TiMo7 in P2/m by PET-OMAD-S (machine-learned potential) → formation energy per atom -0.07 eV per atom
K2AgMnF6 in Fm-3m by GGA-PBEsol → formation energy per atom -2.32 eV per atom
GeSnO2 in Pma2 by vdW-DF-cx (remark: doubtful: it includes the strain energy of another functional's geometry) → formation energy per atom -1.25 eV per atom
SrAl2B2S7 in R32 by r²SCAN → formation energy per atom -1.06 eV per atom
MnHfSi in P63/mmc by WC (remark: doubtful) → formation energy per atom -0.46 eV per atom
TiNiSi2 in Pmn21 by GGA-PBE (remark: doubtful: it includes the strain energy of another functional's geometry) → formation energy per atom -0.53 eV per atom
Mg5Cd2O7 in I4/mmm by SevenNet-0 (machine-learned potential) → formation energy per atom -2.15 eV per atom
CdCuS2 in R3m by GGA-PBE → formation energy per atom -0.33 eV per atom
HfNbO4 in P-4m2 by MACE-MPA-0 (machine-learned potential) → formation energy per atom -3.06 eV per atom
LaIn3B4O12 in R32 by GGA-PBE → formation energy per atom -2.30 eV per atom
cubic Laves phase LaAl2 in Fd-3m by GGA-PBE → formation energy per atom -0.49 eV per atom [expt.: formation enthalpy -36 kcal/mol (298 K)]
ordered Ga0.875Al0.125P in P-4m2 by rSCAN (remark: doubtful: it includes the strain energy of another functional's geometry) → formation energy per atom -0.55 eV per atom
ReSSe in P-6m2 by r²SCAN+D3(BJ) → formation energy per atom -0.27 eV per atom
HfTaN in Pm, Pm order with 42% unlike pairs by r²SCAN → formation energy per atom -1.23 eV per atom
LiAlF4 in Cmmm by MS2 (remark: doubtful: it includes the strain energy of another functional's geometry) → formation energy per atom -3.25 eV per atom
HfTi2VN4 in P2/m by DFT-LDA (remark: doubtful: it includes the strain energy of another functional's geometry) → formation energy per atom -1.93 eV per atom
HfTi2V2N5 in R-3m by r²SCAN → formation energy per atom -1.64 eV per atom
SrLa3VO8 in Cmcm by PBE+U → formation energy per atom -3.50 eV per atom
NbWTe4 in Cm by GGA-PBE (remark: doubtful: it includes the strain energy of another functional's geometry) → formation energy per atom -0.20 eV per atom
Ag2ZnIn2S5 in P3m1 by PBE+D3(BJ) → formation energy per atom -0.35 eV per atom
ordered InAs0.5Sb0.5 in P-4m2 by r²SCAN → formation energy per atom -0.29 eV per atom
HfTaAlC in P-3m1, P-3m1 chemical order, 17% hetero-pairs by TPSS (remark: doubtful: it includes the strain energy of another functional's geometry) → formation energy per atom -0.68 eV per atom
Ta2O5 in I4/mmm by GGA-PBE → formation energy per atom -2.73 eV per atom [expt.: Ta2O5 (phase not stated): formation enthalpy -486 kcal/mol, or -3.011 eV/atom (298 K)]
Ba2Ca2MnF10 in C2/m by PBE+U → formation energy per atom -3.90 eV per atom